Computed values

When the gas-phase reaction Al(Me-amd)(C2H5)2 → Al(Me-amd)(C2H5)(CH2) + CH3 (Me-amd: N,N'-dimethylacetamidinate) is calculated with a collision-limit estimate on ωB97M-V//PBE0-D3(BJ) with Lindemann falloff (remark: not checked against measurements), the upper bound on the rate constant as log10(k/s⁻¹), 300 °C, 100 Pa N2 is -12.5.
We ran a collision-limit estimate on CCSD(T)//PBE0-D3(BJ) with Lindemann falloff on the gas-phase reaction Al(CH3)2I → Al(CH3)2 + I (remark: not checked against measurements) and found that its upper bound on the rate constant as log10(k/s⁻¹), 300 °C, 100 Pa N2 is -16.8.
We ran a collision-limit estimate on ωB97M-V//PBE0-D3(BJ) with Lindemann falloff on the gas-phase reaction RhCl3 → RhCl2 + Cl (remark: not checked against measurements; unsure, as CCSD(T) disagrees; a ground state's spin is unsure; the products need a change of spin) and found that its upper bound on the rate constant as log10(k/s⁻¹), 300 °C, 100 Pa N2 is -5.0.
We ran a collision-limit estimate on ωB97M-V//PBE0-D3(BJ) with Lindemann falloff on the gas-phase reaction OCHCHCO → CHCHO + CO (remark: not checked against measurements; a species has a lower, rearranged form; the products need a change of spin) and found that its upper bound on the rate constant as log10(k/s⁻¹), 300 °C, 100 Pa N2 is -12.4.
When the gas-phase reaction cyclo[CH(CH2CH3)CH2CH2CH2CH2CH2] → cyclo[CH2CH2CH2CH2CH2CH] + C2H5 is calculated with a collision-limit estimate on CCSD(T)//PBE0-D3(BJ) with Lindemann falloff (remark: not checked against measurements), the upper bound on the rate constant as log10(k/s⁻¹), 300 °C, 100 Pa N2 is -12.6.
We ran a collision-limit estimate on ωB97M-V//PBE0-D3(BJ) with Lindemann falloff on the gas-phase reaction Al(CH3)2Br → Al(CH3)Br + CH3 (remark: not checked against measurements) and found that its upper bound on the rate constant as log10(k/s⁻¹), 300 °C, 100 Pa N2 is -14.2.
When the gas-phase reaction AlH2(acac) → AlH(acac) + H (acac: acetylacetonate) is calculated with a collision-limit estimate on r2SCAN-D4//PBE0-D3(BJ) with Lindemann falloff (remark: not checked against measurements), the upper bound on the rate constant as log10(k/s⁻¹), 300 °C, 100 Pa N2 is -13.9.
We ran a collision-limit estimate on r2SCAN-D4//PBE0-D3(BJ) with Lindemann falloff on the gas-phase reaction WBr4 → WBr3 + Br (remark: not checked against measurements) and found that its upper bound on the rate constant as log10(k/s⁻¹), 300 °C, 100 Pa N2 is -13.7.
When the gas-phase reaction cyclo[C(C(CH2)(CH3))CHCHC(CH3)CHCH] → cyclo[C(C(CH2)(CH3))CHCHC(CH2)CHCH] + H is calculated with a collision-limit estimate on ωB97M(2)//PBE0-D3(BJ) with Lindemann falloff (remark: not checked against measurements), the upper bound on the rate constant as log10(k/s⁻¹), 300 °C, 100 Pa N2 is -18.1.
We ran a collision-limit estimate on r2SCAN-D4//PBE0-D3(BJ) with Lindemann falloff on the gas-phase reaction MoF3 → MoF2 + F (remark: not checked against measurements) and found that its upper bound on the rate constant as log10(k/s⁻¹), 300 °C, 100 Pa N2 is -34.2.
We ran a collision-limit estimate on r2SCAN-D4//PBE0-D3(BJ) with Lindemann falloff on the gas-phase reaction Al(C2H5)2(dmap) → Al(C2H5)2 + dmap (dmap: 1-dimethylamino-2-propoxide) (remark: not checked against measurements) and found that its upper bound on the rate constant as log10(k/s⁻¹), 300 °C, 100 Pa N2 is -26.2.
When the gas-phase reaction Al(CH3O)I2 → Al(CH3O)I + I is calculated with a collision-limit estimate on CCSD(T)//PBE0-D3(BJ) with Lindemann falloff (remark: not checked against measurements), the upper bound on the rate constant as log10(k/s⁻¹), 300 °C, 100 Pa N2 is -13.8.